Calculated properties

According to r²SCAN, V_O in m-hafnium oxide (O site type: 3 × Hf at mean 2.08 Å, spin polarization 0 μB at q = +2 and 1 μB at q = +1) (remark: the host also self-traps holes; such barriers missed their lab check, and real ones can be far lower) has a classical hole-capture energy barrier from the crossing of the configuration-coordinate curves, initial charge +1 of 0.66 eV and a Marcus barrier for hole capture in charge state +1 of 0.58 eV.

According to rev-vdW-DF2, the elementary step BC* → C* + B* over the silicon-terminated (111) facet of CoSi2 (remark: not checked against measurements; the surface itself rearranges) has a ΔE_rxn (species adsorbed separately) of 1.18 eV.

According to ωB97M-V//ωB97X-D3(BJ), the gas-phase dissociation ZrCl2(NEt2)⁺ (rearranged) → ZrCl(NEt2) + Cl⁺ (remark: not checked against measurements; a ground state's spin is unsure) has a reaction energy for dissociation at 0 K of 11.96 eV.

At the r²SCAN level, the H_i-Ca_Ga associate in beta-gallium oxide in C2/m (charge 0, at a 6-fold site of Ga, C1 symmetry, local vibrational mode: the 3rd highest of 3, a bend or wag of H across its bond to O) shows a ¹⁶O → ¹⁸O isotope shift of the harmonic frequency for an O atom 1.00 Å from the defect H atom of -2.6 cm^-1.

According to r2SCAN on r2SCAN+rVV10 geometries, an Al atom (in C2H7AlN; bonded to N and C, and to 2 O of the surface) of the adsorbed product of the step O-AlEt2* + NH3 → O-AlEt(NH2)* + C2H6 (earlier: AlEt3 monomer binds at O-H and loses Et as C2H6) on (101) surface of α-cristobalite SiO2 with a single-silanol density of 4.9 nm⁻² (adsorption density 0.61 nm⁻²) (remark: the product may have lower forms) has a Bader atomic charge q(Al) in the electronic ground state of 2.40 e, a final-state Bader charge of Al, including the core-hole charge of 2.69 e and an increase in the adsorbate's Bader electron population with the core hole (an overestimate of the charge transfer) of 0.25.

According to r²SCAN, an O atom (bonded to 4 In; 3.18 Å from the defect) at an O vacancy (charge +2; the missing O was bonded to 3 In; nearest metals In at 2.1 Å, In at 2.2 Å, In at 2.6 Å, In at 2.7 Å and Zn at 3.6 Å) in amorphous 3:1:2 indium-gallium-zinc oxide (remark: such values missed their lab check; a learned potential made the glass) has a NQCC C_Q for ¹⁷O of 1.86 MHz and an asymmetry parameter η of the electric field gradient tensor of 0.78.

At the r2SCAN+rVV10 level, a free-standing (001) slab of antipolar orthorhombic (Pbca) Hf0.5Zr0.5O2 with 6 cation layers (orientation given in the axes of a 10.0 × 5.2 × 5.1 Å cell, Hf planes alternating with Zr planes, both faces clean) (remark: not checked against measurements) shows an average bond distance in metal layer 1 counting inward from the surface (mean of top and bottom) of 2.058 Å, an average bond distance in metal layer 2 counting inward from the surface (mean of top and bottom) of 2.140 Å and an average bond distance in metal layer 3 counting inward from the surface (mean of top and bottom) of 2.142 Å.

According to rev-vdW-DF2//r2SCAN+rVV10, the reaction Ge2H6(g) → GeH3* + GeH3* (dissociative adsorption) at the two atoms of one dimer (bare Si and bare Si) on otherwise Br-covered Si(001)-2×1 (2.36 nm² cell) (remark: not checked against measurements) has a binding energy before reaction (negative if bound) of -0.72 eV and an energy of reaction, from isolated reactants to product of -2.25 eV.

According to ωB97X-D3(BJ), gaseous YBr2⁻ (singlet, anion of: yttrium dibromide) has a centre-to-ligand Y–Br distance of 2.638 Å and a Br-Y-Br bond angle of 180 deg.

At the PBEsol level, tetragonal (P42/nmc) HfO2 with Al on 6.25% of the cation sites and compensating vacancies on 1.56% of the O sites (clamped to the polar phase's (001) plane at -2% biaxial strain, in its own lowest orientation, one quasi-random Hf30Al2O63 cell) (remark: not checked against measurements; the tetragonal cell is distorted, and is tetragonal only on average) shows a min(a_pc, b_pc, c_pc) of 4.898 Å, an intermediate pseudocubic lattice parameter of 5.114 Å and a maximum pseudocubic lattice parameter of 5.191 Å.

At the RPBE//rev-vdW-DF2 level, the Si-terminated C49-TiSi2(021) slab (cell edges a < c < b) with adsorbed SiClF (remark: the same calculation in rev-vdW-DF2 missed its lab check) shows an energy of formation from HF(g), SiH4(g), HCl(g) and H2(g) of -2.02 eV.

According to r²SCAN, 4H-SiC:Sn (P63mc, [Sn] = 1.0×10²¹ cm⁻³, 2.08% of Si sites) (ordered array of neutral impurities on hexagonal (h) sites, 4 nearest-neighbor C, pure host's r2SCAN lattice, local symmetry 3m, spin-orbit coupling neglected) (remark: the same calculation in HSE06 missed its lab check; another form is close in energy, and other methods may prefer it) has a computed change in E_g with doping (host-like valence edge to host-like conduction edge) of 0.011 eV.

According to PBEsol (partly with r2SCAN force constants) + T-matrix and Boltzmann transport, Al on Ge's site in zinc-blende GeSi in F-43m (ordered model, charge -1, no free-carrier scattering, 1e20 defects/cm³) (remark: the same calculation in r2SCAN missed its lab check on dopants that give free carriers; the real, disordered material conducts heat much less well) has an average inverse phonon lifetime due to defects at 0.5 THz of 0.0088 ns⁻¹, an average inverse phonon lifetime due to defects at 1 THz of 0.14 ns⁻¹, an average inverse phonon lifetime due to defects at 1.5 THz of 0.75 ns⁻¹, an average inverse phonon lifetime due to defects at 2 THz of 3.7 ns⁻¹, an average inverse phonon lifetime due to defects at 3 THz of 27 ns⁻¹ and an average inverse phonon lifetime due to defects at 4 THz of 29 ns⁻¹.

At the r2SCAN ΔSCF on r2SCAN+rVV10 geometries level, a Cl atom (in Cl4Ta; bonded to Ta, and to Mo of the surface) of reacted TaCl5 (split into Cl4Ta (on Mo and O) and Cl (on Mo)) on p(2×1)-O/Mo(110) (0.5 ML, threefold hollow) (adsorption density 0.89 nm⁻²) (remark: its lab check passed, but had no case like this; other products may be lower) shows a Cl 2p3/2 binding energy (referenced to the Fermi level, calibrated to one measured line) of 198.94 eV.

At the HSE06 level, B_Mo in 3R-molybdenum disulfide (remark: not checked against measurements) shows a (0/-) level relative to the valence band maximum of 0.23 eV, a (0/-) level's depth below the conduction band minimum of 1.11 eV, a (-/2-) level relative to the valence band maximum of 0.86 eV and a (-/2-) level's depth below the conduction band minimum of 0.47 eV.

At the ωB97X-D3(BJ) level, the homogeneous gas-phase silylation step Al(CH3)3 + SiH2Cl2 → Al(SiHCl2)(CH3)2 + CH4 shows a first reactant's reacting Al–C bond length of 1.96 Å, a Mayer bond index for the Al-C bond that reacts in the first reactant of 1.05, an atomic charge of Al in the first reactant from Hirshfeld population analysis of 0.59 e, a H–Si bond length (reacting bond, second reactant) of 1.47 Å and a Mayer's bond order for the reacting hydrogen-silicon bond in the second-listed reactant of 0.94.

At the r²SCAN level, an O atom (bonded to 2 In and 1 Ga; 3.82 Å from the defect) at interstitial H (charge -1; as a hydroxyl; nearest metals In at 2.6 Å, In at 2.7 Å, Ga at 2.9 Å, Ga at 3.0 Å and Ga at 3.2 Å) in amorphous oxide of In and Ga in the atomic ratio 1:2 (remark: such values missed their lab check; a learned potential made the glass; metals trap two of the electrons, and in HSE06 such forms are almost never as stable as charge +1; includes a lasting rearrangement of the glass) shows a NQCC C_Q for ¹⁷O of 4.98 MHz and an asymmetry parameter η of the electric field gradient tensor of 0.18.

According to r2SCAN+rVV10, Zn/Hf co-substituted wurtzite GaN with cation-site fractions of 16.7% Zn and 16.7% Hf ((0001) growth plane, 0% biaxial strain, disorder represented by a single quasi-random Ga32Zn8Hf8N48 supercell) (remark: not checked against measurements) has a longitudinal acoustic velocity along c (open circuit) of 6.49 km/s.

According to LAK on r2SCAN geometries, an O atom (neighbours Ga at 1.84 Å (which has 3 O), In at 2.09 Å (5 O), In at 2.15 Å (6 O); 3.53 Å from the defect) at an O vacancy holding one H (charge 0; as H on metal; the missing O was bonded to 1 In and 2 Ga; nearest metals Ga at 1.9 Å, In at 1.9 Å, Ga at 2.1 Å, Ga at 3.1 Å and Ga at 3.6 Å) in amorphous In-Ga-Zn oxide (In:Ga:Zn = 2:3:1) (remark: a learned potential made the glass; this form is never the stable one in HSE06) has a s-orbital spin population in the atom's PAW sphere of 0.005 electrons and a n_p↑ − n_p↓ within the atomic PAW sphere of 0.060 electrons.

At the harmonic transition-state theory on rev-vdW-DF2 level, the surface reaction Rh(C2H5)(PF3)2_ads → Rh(PF3)2_ads + C2H5_ads over Rh(111) (remark: this method missed its lab check on barriers) shows a log10 k_f(200 °C) in s⁻¹ of 8.5, a log10 k_f(300 °C) in s⁻¹ of 9.2, a log10 k_f(400 °C) in s⁻¹ of 9.8 and a log10 of the reverse reaction rate per site in s⁻¹ at unit coverages and 300 °C of 9.4.

At the optB88-vdW//rev-vdW-DF2 level, the HN(CH3)2 adsorbate on the Hf/N-terminated HfN(100) facet (remark: the same calculation in rev-vdW-DF2 missed its lab check; the program warned about an electronic state) shows an adsorbate binding energy (negative = attractive) of -1.30 eV and a formation energy referenced to gas-phase CH4, NH3 and H2 of 0.57 eV.

At the r²SCAN level, V_O + 1H defect complex in a-InGaZnO4 (270 K/ps quench) (Fermi level at the CB minimum, reservoirs ½O2 and ½H2) (remark: a learned potential made the glass; not checked against measurements) shows a standard deviation of the formation energy over sites, charge state +1 of 0.37 eV.

According to r2SCAN on r2SCAN+rVV10 geometries, the reaction Si-O + NH3 → Si-NH2 + H-O of one molecule with one Si-O bond in SiCO glass without hydrogen (carbon content 9 at.%, represented by Si42C10O64) (single site chosen for a low-energy TS and product: bond length 1.68 Å, Si under attack bound to 3 O and 1 C, departing O bound to 2 Si with a bond angle of 125°) (remark: barely checked against measurements; the glass is a bond-switching model; probably about 0.2 eV too low, to judge by coupled cluster on molecules) has a relative TS energy ΔE_TS (w.r.t. the gas-phase reactant and guest-free glass) of -0.11 eV and an activation energy relative to the molecule's lowest-energy state next to the bond of 0.53 eV.

According to PBEsol, wurtzite-type ZnO with beryllium substituted on 8.33% of the cation sites (film orientation (0001), -3% biaxial strain, single quasi-random Zn44Be4O48 supercell, mono-domain) (remark: not checked against measurements) has a second-order elastic constant C11 of 219 GPa, a second-order elastic constant C12 of 136 GPa, a second-order elastic constant C13 of 124 GPa, a second-order elastic constant C33 of 286 GPa and a second-order elastic constant C44 of 34 GPa.

According to PBEsol, P21/c ZrO2 with 12.5% of the cations replaced by Sm, charge-balanced by O vacancies at 3.12% site concentration (zero stress, one Zr28Sm4O62 special quasirandom structure (SQS)) (remark: not checked against measurements) has an ε_∞ (mean) of 5.15.

At the RPBE level, Si_Al in fcc aluminum (remark: the same calculation in PBEsol missed its lab check) shows a one third of the trace of the isotropic elastic dipole tensor, Tr(P)/3 (positive if the defect expands the lattice) of -1.1 eV.

At the CCSD(T)//PBE0-D3(BJ) level, the gas-phase reaction RhI → Rh + I (remark: not checked against measurements; spin-orbit coupling is treated only roughly; a ground state's spin is unsure; the program warned about an electronic state) shows a bond dissociation enthalpy at 298 K of 296.8 kJ/mol.

According to PBE0-D3(BJ)/SMD//B3LYP-D4 with no outer waters, the aqueous conversion of [In(C2H3O3)(H2O)4]²⁺ (octahedral, singlet, ligand bound by 1 alcohol OH and 1 carboxyl O, protonated at coordinated alcohol O) to [In(C2H3O3)(H2O)5]²⁺ (pentagonal bipyramidal, singlet, ligand bound by 2 carboxyl O, protonated at alcohol O) (balanced by liquid water; ligand, in any protonation state: glycolate) (remark: not checked against measurements) has a Gibbs energy change under standard-state conditions at 25 °C of 5.4 kJ/mol.

According to r2SCAN + SOC, Re2 Zr1 in P63/mmc (at the r2SCAN equilibrium geometry) has a mean Fermi velocity v_F of 3.20 ×10⁵ m/s.

At the r2SCAN on HSE06 geometries level, the V_O-B_Si associate in sinoite (disilicon dinitride oxide) (charge 0, spin 1/2, about C1 symmetry, nucleus: B with 3 N at 1.47 to 1.48 Å, part of the defect, 3.75 Å from the atom with the most spin) (remark: in a test radical the isotropic part was over 25% off the all-electron value) shows an a_iso(¹¹B) of -0.17 MHz and an A_dip(¹¹B) (A∥ = A_iso + 2A_dip) of 0.63 MHz.

At the RPBE//rev-vdW-DF2 level, an adlayer of dmbd on Ru(0001) (1.02 nm² cell, dmbd: 2,3-dimethylbutadiene) (remark: not checked against measurements) shows a ΔE_ads per adsorbate (mean, 1.0 nm^-2, negative = exothermic) of -0.68 eV, a ΔE_ads per adsorbate (mean, 2.0 nm^-2, negative = exothermic) of -0.30 eV and a ΔE_ads per adsorbate (mean, 2.9 nm^-2, negative = exothermic) of 0.16 eV.

At the rev-vdW-DF2 level, the reaction Mo((CH3)3CNH)((CH3)3CN)(NH)* → Mo((CH3)3CNH2)((CH3)3CN)N* on Mo/N-terminated β-Mo2N(001) (remark: this method puts whole depositions too far uphill) shows a ΔE_rxn (species adsorbed separately) of 0.68 eV.